DFT results

Compound & Theory & Remark & Result \\
\hline
isolated Zn adatom on a 1T-PtS2 monolayer & transition-state theory on r2SCAN+rVV10 & this method missed its lab check on barriers & k_hop per path along the easiest direction (T = 25 °C) 3.3e+10 s⁻¹; k_hop per path along the easiest direction (T = 100 °C) 1e+11 s⁻¹; k_hop per path along the easiest direction (T = 250 °C) 3.6e+11 s⁻¹ \\
Fe adatom on bare GaN(10-10) & transition-state theory on r2SCAN+rVV10 & this method missed its lab check on barriers; a lower site may have been missed; the adatom is metastable, as it's lower once it enters or rearranges the surface & k_hop per path along the easiest direction (T = 25 °C) 260000 s⁻¹; k_hop per path along the easiest direction (T = 100 °C) 6.6e+06 s⁻¹; k_hop per path along the easiest direction (T = 250 °C) 2.7e+08 s⁻¹; k_hop per path along the easiest direction (T = 400 °C) 2.1e+09 s⁻¹ \\
one Al adatom on Al(111) with substitutional Cu at x = 0.25 in the first atomic layer & transition-state theory on RPBE with r2SCAN+rVV10's prefactor & not checked against measurements; the added element's arrangement is assumed & k_hop per path along the easiest direction (T = 25 °C) 4500 s⁻¹; k_hop per path along the easiest direction (T = 100 °C) 320000 s⁻¹; k_hop per path along the easiest direction (T = 250 °C) 4.1e+07 s⁻¹; k_hop per path along the easiest direction (T = 400 °C) 6e+08 s⁻¹ \\
isolated manganese adatom on the (111) surface of rhodium subjected to 1.5% tensile biaxial strain & transition-state theory on PBEsol & not checked against measurements & k_hop per path along the easiest direction (T = 25 °C) 6.1e+09 s⁻¹; k_hop per path along the easiest direction (T = 100 °C) 2e+10 s⁻¹; k_hop per path along the easiest direction (T = 250 °C) 7.8e+10 s⁻¹ \\
a single Pt adatom on Ti(0001) under 1.5% of biaxial tension & transition-state theory on r2SCAN+rVV10 with PBEsol's prefactor & not checked against measurements & k_hop per path along the easiest direction (T = 25 °C) 1.3e+09 s⁻¹; k_hop per path along the easiest direction (T = 100 °C) 5.9e+09 s⁻¹; k_hop per path along the easiest direction (T = 250 °C) 3.3e+10 s⁻¹; k_hop per path along the easiest direction (T = 400 °C) 8.5e+10 s⁻¹ \\
Al adatom on bare RuO2(110) & transition-state theory on rev-vdW-DF2 & the same calculation in r2SCAN+rVV10 missed its lab check on barriers & k_hop per path along the easiest direction (T = 25 °C) 210000 s⁻¹; k_hop per path along the easiest direction (T = 100 °C) 1.1e+07 s⁻¹; k_hop per path along the easiest direction (T = 250 °C) 1e+09 s⁻¹; k_hop per path along the easiest direction (T = 400 °C) 1.3e+10 s⁻¹ \\
lone Ta adatom on 1.5% biaxially compressed Co(0001) & transition-state theory on RPBE & not checked against measurements & k_hop per path along the easiest direction (T = 25 °C) 7.2e+07 s⁻¹; k_hop per path along the easiest direction (T = 100 °C) 5.6e+08 s⁻¹; k_hop per path along the easiest direction (T = 250 °C) 5.9e+09 s⁻¹; k_hop per path along the easiest direction (T = 400 °C) 2.2e+10 s⁻¹ \\
a single Ag adatom on Si(111), with one F on each top Si atom & transition-state theory on PBEsol with r2SCAN+rVV10's prefactor & the same calculation in r2SCAN+rVV10 missed its lab check on barriers; an idealized termination & k_hop per path along the easiest direction (T = 25 °C) 1.3e+08 s⁻¹; k_hop per path along the easiest direction (T = 100 °C) 8.4e+08 s⁻¹; k_hop per path along the easiest direction (T = 250 °C) 7.2e+09 s⁻¹; k_hop per path along the easiest direction (T = 400 °C) 2.4e+10 s⁻¹ \\
lone Co adatom on 3% biaxially compressed Pt(111) & transition-state theory on r2SCAN+rVV10 & not checked against measurements & k_hop per path along the easiest direction (T = 25 °C) 2.7e+09 s⁻¹; k_hop per path along the easiest direction (T = 100 °C) 1.1e+10 s⁻¹; k_hop per path along the easiest direction (T = 250 °C) 5.1e+10 s⁻¹; k_hop per path along the easiest direction (T = 400 °C) 1.2e+11 s⁻¹ \\
a single Ta adatom on Cu(100) under 1.5% of biaxial tension & transition-state theory on r2SCAN+rVV10 & not checked against measurements; functionals disagree on its spin & k_hop per path along the easiest direction (T = 25 °C) 1.4 s⁻¹; k_hop per path along the easiest direction (T = 100 °C) 410 s⁻¹; k_hop per path along the easiest direction (T = 250 °C) 250000 s⁻¹; k_hop per path along the easiest direction (T = 400 °C) 8.9e+06 s⁻¹ \\
Ru monomer on Ta(110) with a quarter of the first-layer atoms replaced by Ge & transition-state theory on RPBE with r2SCAN+rVV10's prefactor & not checked against measurements; a lower route may have been missed; probably depends on the cell's size; the clean slab's structure differs between functionals; the added element's arrangement is assumed & k_hop per path along the easiest direction (T = 25 °C) 1.4e-05 s⁻¹; k_hop per path along the easiest direction (T = 100 °C) 0.044 s⁻¹; k_hop per path along the easiest direction (T = 250 °C) 430 s⁻¹; k_hop per path along the easiest direction (T = 400 °C) 70000 s⁻¹ \\
Cu adatom on monolayer WS2, biaxial tensile strain ε = 1.5%, single-adatom limit & transition-state theory on HSE06//r2SCAN+rVV10 with r2SCAN+rVV10's prefactor & the same calculation in r2SCAN+rVV10 missed its lab check on barriers & k_hop per path along the easiest direction (T = 25 °C) 2.5e+10 s⁻¹; k_hop per path along the easiest direction (T = 100 °C) 7.1e+10 s⁻¹ \\
Ge adatom on bare TiC(100) & transition-state theory on RPBE with r2SCAN+rVV10's prefactor & the same calculation in r2SCAN+rVV10 missed its lab check on barriers; only a scale, as the barrier is under 3 kT & k_hop per path along the easiest direction (T = 250 °C) 1.1e+11 s⁻¹; k_hop per path along the easiest direction (T = 400 °C) 1.9e+11 s⁻¹ \\
Mo monomer on W(110) with a quarter of the first-layer atoms replaced by Ge & transition-state theory on PBEsol & not checked against measurements; the adatom is metastable, as it's lower once it enters or rearranges the surface; the added element's arrangement is assumed; the prefactor is assumed, and may be tenfold off & k_hop per path along the easiest direction (T = 25 °C) 0.0046 s⁻¹; k_hop per path along the easiest direction (T = 100 °C) 6.4 s⁻¹; k_hop per path along the easiest direction (T = 250 °C) 26000 s⁻¹; k_hop per path along the easiest direction (T = 400 °C) 2.8e+06 s⁻¹ \\
Bi adatom on bare NiAl(110) & transition-state theory on rev-vdW-DF2 with r2SCAN+rVV10's prefactor & the same calculation in r2SCAN+rVV10 missed its lab check on barriers & k_hop per path along the easiest direction (T = 25 °C) 130000 s⁻¹; k_hop per path along the easiest direction (T = 100 °C) 3.7e+06 s⁻¹; k_hop per path along the easiest direction (T = 250 °C) 1.6e+08 s⁻¹; k_hop per path along the easiest direction (T = 400 °C) 1.3e+09 s⁻¹ \\
a single Nb adatom on Ir(100) & transition-state theory on PBEsol with r2SCAN+rVV10's prefactor & the same calculation in r2SCAN+rVV10 missed its lab check on barriers & k_hop per path along the easiest direction (T = 25 °C) 4.1e-10 s⁻¹; k_hop per path along the easiest direction (T = 100 °C) 9.9e-06 s⁻¹; k_hop per path along the easiest direction (T = 250 °C) 0.99 s⁻¹; k_hop per path along the easiest direction (T = 400 °C) 580 s⁻¹ \\
a single Pt adatom on Ru(0001) under 3% of biaxial tension & transition-state theory on r2SCAN+rVV10 & not checked against measurements; the prefactor is assumed, and may be tenfold off & k_hop per path along the easiest direction (T = 25 °C) 13000 s⁻¹; k_hop per path along the easiest direction (T = 100 °C) 890000 s⁻¹; k_hop per path along the easiest direction (T = 250 °C) 1.2e+08 s⁻¹; k_hop per path along the easiest direction (T = 400 °C) 2e+09 s⁻¹ \\
Cu monomer on Mo(110) with a quarter of the first-layer atoms replaced by Au & transition-state theory on r2SCAN+rVV10 & not checked against measurements; the added element's arrangement is assumed; the prefactor is assumed, and may be tenfold off & k_hop per path along the easiest direction (T = 25 °C) 1400 s⁻¹; k_hop per path along the easiest direction (T = 100 °C) 150000 s⁻¹; k_hop per path along the easiest direction (T = 250 °C) 3.4e+07 s⁻¹; k_hop per path along the easiest direction (T = 400 °C) 7.4e+08 s⁻¹ \\
lone Ru adatom on bare anatase TiO2(101) & transition-state theory on PBEsol & the same calculation in r2SCAN+rVV10 missed its lab check on barriers; it lies within the top layers, so is no ordinary adatom; assumes that the spin changes freely along the path; the prefactor is assumed, and may be tenfold off & k_hop per path along the easiest direction (T = 25 °C) 2.9e-17 s⁻¹; k_hop per path along the easiest direction (T = 100 °C) 2.9e-11 s⁻¹; k_hop per path along the easiest direction (T = 250 °C) 0.00021 s⁻¹; k_hop per path along the easiest direction (T = 400 °C) 1.4 s⁻¹ \\
lone W adatom on 1.5% biaxially compressed Au(111) & transition-state theory on RPBE with r2SCAN+rVV10's prefactor & not checked against measurements; the adatom is metastable, as it's lower once it enters or rearranges the surface; only a scale, as the barrier is under 3 kT & k_hop per path along the easiest direction (T = 25 °C) 3.8e+11 s⁻¹; k_hop per path along the easiest direction (T = 100 °C) 5.1e+11 s⁻¹; k_hop per path along the easiest direction (T = 250 °C) 7.2e+11 s⁻¹; k_hop per path along the easiest direction (T = 400 °C) 8.7e+11 s⁻¹ \\
single Ge adatom on the diamond(111)–H surface at full termination, one H per top C site & transition-state theory on rev-vdW-DF2 with r2SCAN+rVV10's prefactor & the same calculation in r2SCAN+rVV10 missed its lab check on barriers; the search for paths was incomplete; only a scale, as the barrier is under 3 kT & k_hop per path along the easiest direction (T = 25 °C) 2.1e+11 s⁻¹; k_hop per path along the easiest direction (T = 100 °C) 3e+11 s⁻¹; k_hop per path along the easiest direction (T = 250 °C) 4.5e+11 s⁻¹; k_hop per path along the easiest direction (T = 400 °C) 5.6e+11 s⁻¹ \\
isolated Bi adatom on a 1T-PtSe2 monolayer & transition-state theory on r2SCAN+rVV10 & this method missed its lab check on barriers & k_hop per path along the easiest direction (T = 25 °C) 1.7e+09 s⁻¹; k_hop per path along the easiest direction (T = 100 °C) 7.6e+09 s⁻¹; k_hop per path along the easiest direction (T = 250 °C) 4.2e+10 s⁻¹; k_hop per path along the easiest direction (T = 400 °C) 1.1e+11 s⁻¹ \\
one Fe atom adsorbed on O-covered TiN(111) (1 ML O at the positions of the next N plane) & transition-state theory on RPBE with r2SCAN+rVV10's prefactor & the same calculation in r2SCAN+rVV10 missed its lab check on barriers; an idealized termination & k_hop per path along the easiest direction (T = 25 °C) 6600 s⁻¹; k_hop per path along the easiest direction (T = 100 °C) 400000 s⁻¹; k_hop per path along the easiest direction (T = 250 °C) 4.4e+07 s⁻¹; k_hop per path along the easiest direction (T = 400 °C) 5.9e+08 s⁻¹ \\
single W adatom on monolayer h-BN under 3% of biaxial tension & transition-state theory on r2SCAN+rVV10 & this method missed its lab check on barriers; functionals disagree on its spin; the prefactor is assumed, and may be tenfold off; only a scale, as the barrier is under 3 kT & k_hop per path along the easiest direction (T = 25 °C) 4.6e+12 s⁻¹; k_hop per path along the easiest direction (T = 100 °C) 6.1e+12 s⁻¹; k_hop per path along the easiest direction (T = 250 °C) 9.1e+12 s⁻¹; k_hop per path along the easiest direction (T = 400 °C) 1.2e+13 s⁻¹ \\